Simulation summary

crystal & case & theory & remark & peak cross-section of the O K-edge absorption (1st of 3 peaks) [Mb] & peak cross-section of the O K-edge absorption (2nd of 3 peaks) [Mb] & peak cross-section of the O K-edge absorption (3rd of 3 peaks) [Mb] \\
\hline
amorphous InGaZnO4 & O atom (neighbours Ga at 1.87 Å (which has 4 O), Zn at 1.94 Å (5 O), Zn at 2.07 Å (4 O)), defect-free, quenched sample 5, 1 eV broadening, energy scale calibrated to ZnO's measured peak & r2SCAN with half a core hole & not checked against measurements; a learned potential made the glass & 1.37 & 0.63 & 0.66 \\